With transition-state theory on optB88-vdW//r²SCAN+rVV10, we obtain for the reaction [C2H5O]* + RuCp2 → C5H5* + [C2H5O]Ru(C5H5) (RuCp2 = bis(cyclopentadienyl)ruthenium) at a full inhibitor layer of ethanol (bound by EtOH → C2H5O* + ½ H2; 5.7 per nm²) on clean ruthenium (0001) surface (1.57 nm² supercell, gas pressure 10 Pa) (remark: not checked against measurements; a lower path may exist; from a constrained structure, not a true saddle; with estimated vibrations) a log10 of the rate constant from the adsorbed state in s⁻¹ at 250 °C of -20.7.
Calculations on the reaction HfCp(OMe)3 → Hf(C5H5)(OMe)2* + OMe* (HfCp(OMe)3 = (cyclopentadienyl)trimethoxohafnium) at a full inhibitor layer of butanethiol (bound by BuSH → C4H9S* + ½ H2; 6.1 per nm²), less one molecule per cell, on bare W(110) (1.48 nm² cell, gas at 10 Pa) with transition-state theory on optB88-vdW//r²SCAN+rVV10 (remark: not checked against measurements; from a constrained structure, not a true saddle; the inhibitors move aside, over an unknown barrier; the reference layer relaxed to a lower form; with estimated vibrations) yield a log10 of the rate constant from the adsorbed state in s⁻¹ at 250 °C of -32.2.
Calculations on the reaction O-H* + HfCl4 → O-HfCl3* + HCl at a full inhibitor layer of aniline (bound by aniline + NH2* → C6H6N* + NH3; 3.8 per nm²) on aminated monoclinic HfO2(001), with 3.8 bridging NH2 and 3.8 bridging OH per nm² (1.06 nm² cell, gas at 10 Pa) with transition-state theory on ωB97M-V//r²SCAN+rVV10 (remark: not checked against measurements; from a constrained structure, not a true saddle; the slab has a lower form; the true top may be higher; with estimated vibrations) yield a log10 of the rate constant from the adsorbed state in s⁻¹ at 250 °C of -10.3.
Calculations on the reaction O-[C8H11O2Si]* + MoO2Cl2 → O-MoOCl2(O[C8H11O2Si])* at a full inhibitor layer of trimethoxy(phenyl)silane (bound by SiPh(OMe)3 + H* → SiC8H11O2* + CH4O; 1.8 per nm²) on amorphous Al2O3 with 7.2 OH per 100 Å² of surface (1.11 nm² supercell, gas pressure 10 Pa) with transition-state theory on ωB97M-V//r²SCAN+rVV10 (remark: not checked against measurements; a higher saddle may lie on the way; an unconfirmed saddle; one patch of a glass that a learned potential made; the slab has a lower form; with estimated vibrations) yield a log10 of the rate constant from the adsorbed state in s⁻¹ at 400 °C of 10.5.